Simulation summary

Mg₇MnScGa₈Al₇O₃₂ (P1, triclinic)
functional: HSE06
theoretical VBM–CBM gap: 3.63 eV

Hf2N2Te (I4/mmm)
functional: PBEsol
net spin moment: 0.00 μB per atom

LaInSe₂ (R-3m, rhombohedral)
functional: r2SCAN
D_calc: 5.35 g/cm³
energy relative to competing phases: 86 meV atom⁻¹
energy of cohesion: 4.40 eV/atom

Bi3SbS6 (Pm)
functional: r2SCAN+rVV10
bulk elastic modulus: 35 GPa

Mg8NbSb3N12 (P2)
functional: the study of doping limits (r2SCAN, against HSE06's band edges)
E_pin(p-type) − E_VBM: 0.97 eV
depth of the n-type pinning level below the bottom of the conduction band: 1.40 eV
lower of the two doping limits, each measured into the gap from its band edge: 0.97 eV

MgB₁₂C₂ (Imma, orthorhombic)
functional: r2SCAN+rVV10
D_calc: 2.73 g/cm³
energy relative to competing phases: -40 meV atom⁻¹
energy of cohesion: 6.39 eV/atom

Cu₃₁S₁₆ (P1, triclinic)
functional: r2SCAN
shear modulus: 27 GPa
E: 74 GPa

Sc3Ti2Ge3 (P63/mcm), (10-12) surface
functional: r2SCAN
E_surf: 1.63 J m-2

Mg3WO6 (Pc)
functional: r2SCANh
ΔH_f: -2.72 eV/atom

Y₁₈MgMo₅O₃₆ (P3, trigonal)
functional: r2SCAN+U
remark: the magnetic order is undecided
largest local moment: 1.81 Bohr magnetons
magnetic polarization J: 0.03 T
ferromagnetic stabilization energy relative to the lowest competing magnetic order: 0.0 meV per magnetic atom

Ta5Hg (C2/m), (001) surface
functional: r2SCAN
vacuum work function: 4.90 eV

Sr2HfSe4 (Pbca)
functional: r2SCAN+rVV10
net spin moment: 0.00 μB per atom

CuAu-ordered GaAlAs₂ (P-4m2, tetragonal)
functional: r2SCAN
D_calc: 4.48 g/cm³
energy relative to competing phases: 4 meV atom⁻¹
energy of cohesion: 3.58 eV/atom

monoclinic barium bismuthate(100) surface (C2/m, monoclinic)
functional: r2SCAN+rVV10
E_surf: 0.68 J m-2

K₃Mo₄O₁₂ (R-3, rhombohedral)
functional: r2SCAN+U
largest local moment: 1.70 Bohr magnetons
magnetic polarization J: 0.00 T
ferromagnetic stabilization energy relative to the lowest competing magnetic order: -2 meV per magnetic atom

Cu₂TiO₃ (Pccm, orthorhombic)
functional: r2SCAN+U
shear modulus: 21 GPa
E: 61 GPa

Be2PoTe (Pna21)
functional: r2SCAN
cell volume per atom: 23.9 Å³ per atom

Ca2Hg2N (R-3m)
functional: r2SCAN+rVV10
bulk elastic modulus: 49 GPa

Mg2Be6Te3Se5 (P1)
functional: HSE06 with spin-orbit coupling where it matters, at 300 K
density of states effective mass of holes calculated with the HSE06 hybrid functional: 0.66 mₑ

GaAlN2 (F-43m)
functional: r2SCAN
cell volume per atom: 10.9 Å³ per atom

CsK₂Cu₃P₂ (R-3m, rhombohedral)
functional: HSE06
theoretical VBM–CBM gap: 1.99 eV

RbNaCaLu₄O₈ (P2₁/m, monoclinic)
functional: r2SCAN
D_calc: 6.85 g/cm³
energy relative to competing phases: 26 meV atom⁻¹
energy of cohesion: 6.22 eV/atom

LiCu₂Mg₂Be₂Al₃S₁₀ (P2₁, monoclinic)
functional: r2SCAN, averaged at 300 K, over all directions
mean hole effective mass m_h*: 4.91 mₑ

KNiVS₄(001) surface (P4₂/mnm, tetragonal), no spin
functional: r2SCAN+U+rVV10
remark: may be polar
E_surf: 0.55 J m-2

AuGa₁₅As₁₅I (Pm, monoclinic)
functional: r2SCANh
ΔH_f: -0.41 eV/atom

Ti₂Ge₃Si (C222₁, orthorhombic)
functional: r2SCAN
remark: +1.46 eV on another face
r2SCAN-calculated ΔΔE_ads(H − Cl): 1.72 eV

PtSnSe (Pca2₁, orthorhombic)
functional: the study of doping limits (r2SCAN+rVV10, against HSE06's band edges)
E_pin(p-type) − E_VBM: -0.45 eV
depth of the n-type pinning level below the bottom of the conduction band: -0.97 eV

Li2FeAlO4 (P2/m)
functional: r2SCAN+U
shear modulus: 94 GPa
E: 230 GPa

CrNb₅O₆(001) surface (P4/mmm, tetragonal)
functional: RPBE
RPBE adsorption energy of N: -1.68 eV

Co₈ZnAl₇ (Pm-3m, cubic)
functional: r2SCAN
largest local moment: 0.60 Bohr magnetons
magnetic polarization J: 0.00 T
magnitude of the spin polarization at the Fermi level: 0.00 %
ferromagnetic stabilization energy relative to the lowest competing magnetic order: -8 meV per magnetic atom

LaTiSbO₆ (P312, trigonal)
functional: HSE06
theoretical min. direct gap: 4.83 eV
theoretical band gap in the presence of spin-orbit coupling: 4.68 eV

Rh₃Bi₄ (C2/m, monoclinic)
functional: r2SCAN
net spin moment: 0.00 μB per atom